- CuWO<sub>3</sub>F<sub>2</sub> (P2<sub>1</sub>/m, monoclinic), at 16 GPa: DFT (PBEsol) largest spin moment on one atom 0.678 μB
- NiZrO<sub>3</sub> (R-3, rhombohedral): rMS-RPBEl largest spin moment on one atom 1.658 μB
- wurtzite MnS, at 1 GPa: mBEEF (remark: not the ground state) largest spin moment on one atom 4.516 μB [experimental value: MnS (wurtzite, P63mc) at ambient pressure: ordered moment 5 μB (for Mn)]
- α-MnMoO4-type CrVO<sub>4</sub>, at 4.5 GPa: r2SCAN meta-GGA largest spin moment on one atom 2.757 μB [experimental value: CrVO4 (Cmcm) at ambient pressure: ordered moment 2.1 μB (for Cr, 4.2 K)]
- MgLa2FeO6 (C2/m), at 4 GPa: HSE06 hybrid DFT largest spin moment on one atom 1.941 μB
- PbMn2Cl6 (P-31m), +2% uniaxial strain along [0001]: r2SCAN+SOC largest spin moment on one atom 4.501 μB, largest orbital moment on one atom, in size 0.006 μB
- RbCr5S8 (C2/m), +1.5% biaxial strain in the (001) plane: HSE12s largest spin moment on one atom 3.150 μB
- PdNiF<sub>6</sub> (R-3, rhombohedral), spins up-up-down-down: DFT (PBEsol) largest spin moment on one atom 1.503 μB, energy relative to the parallel start 9.977 meV per Ni atom
- KMnVF<sub>6</sub> (P312, trigonal): SCAN0 largest spin moment on one atom 4.667 μB
- OsTlBr6 (R-3m), +0.75% uniaxial strain along [11-20]: HSE06 hybrid DFT largest spin moment on one atom 2.119 μB
- Mn<sub>2</sub>IrO<sub>4</sub> (Imma, orthorhombic), Imma order with 46% unlike pairs: DFT (PBEsol) (remark: not the ground state) largest spin moment on one atom 4.120 μB, energy relative to the Cmmm order 70.61 meV/atom
- TlFeCl<sub>6</sub> (R-3, rhombohedral): DFT (PBEsol) largest spin moment on one atom 3.747 μB
- PbMnWO<sub>6</sub> (P312, trigonal), spins parallel: DFT (PBEsol) largest spin moment on one atom 2.692 μB
- gadolinium aluminum garnet (Gd<sub>3</sub>Al<sub>5</sub>O<sub>12</sub>): HSE12s largest spin moment on one atom 6.961 μB
- Ca<sub>2</sub>V<sub>3</sub>O<sub>8</sub> (C2/m, monoclinic), -0.75% biaxial strain in the (001) plane: r2SCAN meta-GGA largest spin moment on one atom 0.865 μB, energy relative to the unstrained cell 6.294 meV/atom, mean in-plane stress, positive in tension -3.391 GPa
- CsMnBr3 (P63/mmc), -1% biaxial strain in the (0001) plane: r2SCAN meta-GGA (remark: not the ground state) largest spin moment on one atom 4.597 μB, orbital moment of the most magnetic element 0.013 μB, energy relative to the unstrained cell 0.769 meV/atom, mean in-plane stress, positive in tension -0.380 GPa [experimental value: unstrained CsMnBr3 (CsNiCl3 type, P63/mmc): ordered moment 3.5 μB (for Mn, 4.5 K)]